Li₂ZnSiO₄ (Pc), gap: G0W0, wavelength: 589, thickness: 500 | an independent-particle absorption spectrum (r2SCAN, shifted to G0W0's gap) | calculated offset of the absorption edge above E_g: 0.40 eV | refractive index at 589 nm: 1.61 | refractive-index anisotropy at 589 nm: 0.010
MgO (Fm3̄m), gap: G0W0, wavelength: 589, thickness: 500 | an independent-particle absorption spectrum (r2SCAN, shifted to G0W0's gap) | calculated offset of the absorption edge above E_g: 0.00 eV | refractive index at 589 nm: 1.64 | refractive-index anisotropy at 589 nm: 0.000 [measured: refractive index 1.7 (approximate)]
Sr₃BN₃ (P4/mmm), gap: HSE06, wavelength: 589, thickness: 500 | an independent-particle absorption spectrum (r2SCAN, shifted to HSE06's gap) | calculated offset of the absorption edge above E_g: 0.55 eV | refractive index at 589 nm: 2.51 | refractive-index anisotropy at 589 nm: 0.817
NaTeF₅ (Cm), gap: HSE06, wavelength: 589, thickness: 500 | an independent-particle absorption spectrum (r2SCAN, shifted to HSE06's gap) | calculated offset of the absorption edge above E_g: 0.45 eV | refractive index at 589 nm: 1.53 | refractive-index anisotropy at 589 nm: 0.105
Sr₂ZnO₂Cl₂ (I4/mmm), gap: HSE06, wavelength: 589, thickness: 500 | an independent-particle absorption spectrum (r2SCAN, shifted to HSE06's gap) | calculated offset of the absorption edge above E_g: 1.98 eV | refractive index at 589 nm: 1.88 | refractive-index anisotropy at 589 nm: 0.015
LiCd₇PdRh₁₅O₃₂ (Cm), gap: HSE06, wavelength: 589, thickness: 500 | an independent-particle absorption spectrum (r2SCAN, shifted to HSE06's gap) | calculated offset of the absorption edge above E_g: 0.18 eV | refractive index at 589 nm: 2.85 | refractive-index anisotropy at 589 nm: 0.149
B2AsP (I-42d), gap: HSE06, wavelength: 589, thickness: 500 | an independent-particle absorption spectrum (r2SCAN+rVV10, shifted to HSE06's gap) | calculated offset of the absorption edge above E_g: 2.00 eV | refractive index at 589 nm: 3.07 | refractive-index anisotropy at 589 nm: 0.009
Ca3BN3 (P4/mmm), gap: HSE06, wavelength: 589, thickness: 500 | an independent-particle absorption spectrum (r2SCAN, shifted to HSE06's gap) | calculated offset of the absorption edge above E_g: 0.92 eV | refractive index at 589 nm: 2.40 | refractive-index anisotropy at 589 nm: 0.497